Calculated properties

a free-standing (111) film of 5 cation layers cut from monoclinic (P21/c) ZrO2, bare; r²SCAN+rVV10 (remark: not checked against measurements); average net cation charge from Bader analysis in cation layer 1 from the surface, mean of both surfaces 2.63 e; average net cation charge from Bader analysis in cation layer 2 from the surface, mean of both surfaces 2.67 e; average net cation charge from Bader analysis in cation layer 3 from the surface, mean of both surfaces 2.67 e
vacuum-separated HfO2 (011) slab containing 8 cation layers and constructed from the monoclinic structure (space group P21/c), with 3 H2O taken up on each face per 37 Å² cell; r²SCAN+rVV10 (remark: not checked against measurements); average net cation charge from Bader analysis in cation layer 1 from the surface, mean of both surfaces 2.68 e; average net cation charge from Bader analysis in cation layer 2 from the surface, mean of both surfaces 2.65 e; average net cation charge from Bader analysis in cation layer 3 from the surface, mean of both surfaces 2.65 e; average net cation charge from Bader analysis in cation layer 4 from the surface, mean of both surfaces 2.65 e